First-principles data

Compound & Functional & Shortest bond from adsorbate C to surface Rh [Å] & Shortest bond from adsorbate N to surface Rh [Å] & Longest C-N bond length within the adsorbate [Å] & C-C bond length within the adsorbate [Å] \\
\hline
adsorbed CH$_{2}$NC(CH$_{3}$)NC on Rh(111) & rev-vdW-DF2 & 1.97 & 2.02 & 1.42 & 1.49 \\